First-principles data

DFT (r2SCAN) predicts that MgPtIrO6 (space group P-31c) has an electron effective mass m* of 6.40 m_e.

DFT (r2SCAN) gives Sr₆PdPt (space group R3̄, rhombohedral) an elastic constant C15 of -0.3 GPa.

r2SCAN+rVV10 shifted to the HSE06 gap gives ThNAt (space group P4/nmm, tetragonal) a threshold energy for direct absorption of 1 per micrometer of 4.07 eV, a computed absorption edge offset above Eg of 0.53 eV, a threshold energy for direct absorption of 10 per micrometer of 4.31 eV, a direct-transition absorption coefficient α(589 nm) of 0.00 per μm and an ideal solar cell efficiency for a 0.5 μm thick absorber with direct absorption only of 0.1 %.

r2SCAN + spin-orbit coupling gives Li₃LaSe₃ (space group R3̄, rhombohedral) a valence-band spin-splitting energy of 0.00 meV, a coefficient α of the SOC-induced valence-band spin splitting of 0.00 eV Å, a conduction band spin-splitting energy of 0.00 meV and a SOC-induced spin-splitting parameter α (conduction band) of 0.00 eV Å.

DFT (r2SCAN) predicts that YbPt₂B (space group P6₂22, hexagonal) has an ytterbium 5d density of states at the Fermi energy per eV per ytterbium atom of 0.20, an ytterbium 4f density of states at the Fermi energy per eV per ytterbium atom of 4.45, a platinum 5d density of states at the Fermi energy per eV per platinum atom of 0.16 and a boron 2p density of states at the Fermi energy per eV per boron atom of 0.23.

r2SCAN+U gives Li₅Ni₄CoO₁₀ (space group C2/m, monoclinic) a net magnetic moment μ of 0.20 μ_B/atom.

DFT (r2SCAN) predicts that Li2CaTa2O7 (space group I4/mmm) has a mean Li Bader volume of 3.2 Å³, a mean Ca Bader volume of 12.2 Å³, a mean Ta Bader volume of 8.8 Å³ and a mean O Bader volume of 14.8 Å³.

DFT (r2SCAN) predicts that HfIr₆Si₄ (space group P6̄m2, hexagonal) has a L* of 75, a color coordinate a* of 0.00, a colour coordinate b* of 4 and a CIELAB chroma C* of 4.

DFT (r2SCAN) predicts that CsAgF₅ (space group Immm, orthorhombic) has a maximum spin moment within an atomic sphere of 0.11 μB.

r2SCAN+U+rVV10 gives CsSrVBr₆ (space group P312, trigonal) a valence band edge splitting ΔEv between spin channels of 0.47 eV and an energy of the other spin channel's band edge above the conduction band minimum of 1.25 eV.

DFT (r2SCAN) predicts that MoCr₄Ga (space group F4̄3m, cubic) has a molybdenum 4d density of states at the Fermi energy per eV per molybdenum atom of 0.35, a chromium 3d density of states at the Fermi energy per eV per chromium atom of 0.67, a gallium 4s density of states at the Fermi energy per eV per gallium atom of 0.016 and a gallium 4p density of states at the Fermi energy per eV per gallium atom of 0.088.

DFT (r2SCAN) predicts that Y₂Pt₅Cu₅ (space group Pmmm, orthorhombic) has a mean Y Bader volume of 15.3 Å³, a mean Pt Bader volume of 20.7 Å³ and a mean Cu Bader volume of 12.2 Å³.